Simulation summary

crystal, system, theory, q_IAO(Pb) [e], intrinsic atomic orbital charge on the pyrazole ligand [e], IAO fragment charge of the hydroxido ligand [e], mean net charge per inner-sphere water molecule in the intrinsic atomic orbital basis [e], intrinsic atomic orbital (IAO) charge of the most positive hydrogen [e]
[Pb(C3H4N2)(OH)(H2O)2]+ (solvent: water), "distorted seesaw, singlet, ligand bound by 1 ring N, protonated at ring N; ligand, in any protonation state: pyrazole", ωB97M-V/SMD//B3LYP-D4 with no outer waters, 1.25, 0.16, -0.62, 0.10, 0.423